## LaCuAl$_3$, thin film exposing the (100) face, ≈8 Å thick, Cu → Co substitution at the outermost Cu sites
DFT-PBEsol results
average nearest-neighbor distance ⟨d$_{NN}$⟩: 2.543 angstrom
vertical distance between the top and bottom atoms: 6.736 angstrom
substituent–host NN distance in the slab: 2.338 angstrom

## BaCuP (11$\bar{2}$0) (space group P6$_3$/mmc, hexagonal), 8.5 Å thick film
DFT-PBE results
average nearest-neighbor distance ⟨d$_{NN}$⟩: 2.569 angstrom
distance between the top and bottom atomic planes of the slab: 6.654 angstrom
shortest interatomic distance d$_{min}$: 2.250 angstrom

## WAlN$_2$ (11$\bar{2}$0) (space group P3m1, trigonal), 8.9 Å thick film
DFT-PBEsol results
average nearest-neighbor distance ⟨d$_{NN}$⟩: 1.879 angstrom
distance between the top and bottom atomic planes of the slab: 7.684 angstrom
shortest interatomic distance d$_{min}$: 1.818 angstrom

## Cs$_2$SnBr$_2$I$_4$ (101) (space group I4/mmm, tetragonal), 20.5 Å thick film
DFT-PBE results
average nearest-neighbor distance ⟨d$_{NN}$⟩: 3.053 angstrom
distance between the top and bottom atomic planes of the slab: 17.19 angstrom
shortest interatomic distance d$_{min}$: 2.675 angstrom

## ordered Cd$_{0.2}$Zn$_{0.8}$S (11$\bar{2}$0) (space group R3m, rhombohedral), 7.7 Å thick film
DFT-PBEsol results
average nearest-neighbor distance ⟨d$_{NN}$⟩: 2.289 angstrom
distance between the top and bottom atomic planes of the slab: 6.594 angstrom
shortest interatomic distance d$_{min}$: 2.238 angstrom

## LiIn (110) (space group Pm$\bar{3}$m, cubic), 18.9 Å thick film
DFT-r2SCAN results
average nearest-neighbor distance ⟨d$_{NN}$⟩: 2.962 angstrom
distance between the top and bottom atomic planes of the slab: 18.11 angstrom
shortest interatomic distance d$_{min}$: 2.956 angstrom

## rock-salt LuS (110) (space group Fm$\bar{3}$m, cubic), 11.3 Å thick film
DFT-PBEsol results
average nearest-neighbor distance ⟨d$_{NN}$⟩: 2.617 angstrom
distance between the top and bottom atomic planes of the slab: 9.555 angstrom
shortest interatomic distance d$_{min}$: 2.554 angstrom

## BiSbS3 (space group R3m), sheet, 1 layer
PBE+D3(BJ) results
average nearest-neighbor distance ⟨d$_{NN}$⟩: 2.734 angstrom
vertical distance between the top and bottom atoms: 6.581 angstrom
a-axis length: 3.931 angstrom

## AgCuGeSe3 (space group Cm), (010) surface, 4.1 Å film
DFT-PBE results
average nearest-neighbor distance ⟨d$_{NN}$⟩: 2.376 angstrom
distance between the top and bottom atomic planes of the slab: 2.719 angstrom
shortest interatomic distance d$_{min}$: 2.316 angstrom

## Mg$_2$CdZnO$_4$ (11$\bar{2}$0) (space group P3m1, trigonal), 5.0 Å thick film
DFT-PBE results
average nearest-neighbor distance ⟨d$_{NN}$⟩: 1.958 angstrom
distance between the top and bottom atomic planes of the slab: 3.760 angstrom
shortest interatomic distance d$_{min}$: 1.879 angstrom

## InPN$_2$ (space group P3m1, trigonal), ultrathin sheet, 2 monolayers
PBE+D3(BJ) results
average nearest-neighbor distance ⟨d$_{NN}$⟩: 1.812 angstrom
vertical distance between the top and bottom atoms: 10.92 angstrom
average spacing between neighboring layers: 7.186 angstrom

## Mg$_3$P$_2$ (11$\bar{2}$0) (space group P$\bar{3}$m1, trigonal), 8.3 Å thick film
DFT-PBEsol results
average nearest-neighbor distance ⟨d$_{NN}$⟩: 2.545 angstrom
distance between the top and bottom atomic planes of the slab: 6.384 angstrom
shortest interatomic distance d$_{min}$: 2.503 angstrom

## ZrSn$_2$Se$_3$S$_3$, ultrathin sheet
DFT-r2SCAN results
average nearest-neighbor distance ⟨d$_{NN}$⟩: 2.617 angstrom
vertical distance between the top and bottom atoms: 3.308 angstrom
a-axis length: 3.746 angstrom
cell parameter along the b axis: 19.66 angstrom
mean separation ⟨d⟩ between sulfur and its 3 closest neighbors: 2.592 angstrom
mean separation ⟨d⟩ between selenium and its 3 closest neighbors: 2.704 angstrom

## Ge4S2SeTe (space group Pm), sheet, 2 layers
rev-vdW-DF2 results
average nearest-neighbor distance ⟨d$_{NN}$⟩: 2.503 angstrom
vertical distance between the top and bottom atoms: 8.229 angstrom
average spacing between neighboring layers: 5.340 angstrom

## ZnSnO3 (space group C2/m), (001) surface, 7.5 Å film
DFT-PBEsol results
average nearest-neighbor distance ⟨d$_{NN}$⟩: 1.953 angstrom
distance between the top and bottom atomic planes of the slab: 6.806 angstrom
shortest interatomic distance d$_{min}$: 1.873 angstrom

## MgInAl2Si2 (space group Pmn21), (100) surface, 7.9 Å film
DFT (LDA) results
average nearest-neighbor distance ⟨d$_{NN}$⟩: 2.614 angstrom
distance between the top and bottom atomic planes of the slab: 6.608 angstrom
shortest interatomic distance d$_{min}$: 2.481 angstrom